First-principles data

We ran r2SCAN meta-GGA on Zr3Pd [Cmcm] (elements: metals) and found that its lowest formation energy of an A<sub>B</sub> + B<sub>A</sub> antisite defect pair is 1.21 eV.
When CaTi3O7 [Pnma] is calculated with HSE06 hybrid DFT, the lowest formation energy of an A<sub>B</sub> + B<sub>A</sub> antisite defect pair is 0.89 eV.
We ran r2SCAN meta-GGA on AgSbS [Pnma, orthorhombic] and found that its lowest formation energy of an A<sub>B</sub> + B<sub>A</sub> antisite defect pair is 1.95 eV.
We ran r2SCAN meta-GGA on chalcopyrite InGaP2 [I-42d] and found that its lowest formation energy of an A<sub>B</sub> + B<sub>A</sub> antisite defect pair is 0.17 eV.
We ran r2SCAN meta-GGA on monoclinic Cu<sub>2</sub>GeS<sub>3</sub> [Cc, monoclinic] and found that its lowest formation energy of an A<sub>B</sub> + B<sub>A</sub> antisite defect pair is 1.61 eV.
When Cu<sub>2</sub>SnSe<sub>2</sub>S [Cc, monoclinic] (elements: metals) is calculated with r2SCAN meta-GGA, the lowest formation energy of an A<sub>B</sub> + B<sub>A</sub> antisite defect pair is 0.98 eV.
We ran r2SCAN meta-GGA on AgCd<sub>2</sub>GaS<sub>4</sub> [Pmn2<sub>1</sub>, orthorhombic] and found that its lowest formation energy of an A<sub>B</sub> + B<sub>A</sub> antisite defect pair is 0.29 eV.
We ran r2SCAN meta-GGA on SmMn2Si2 [I4/mmm] and found that its lowest formation energy of an A<sub>B</sub> + B<sub>A</sub> antisite defect pair is 2.23 eV.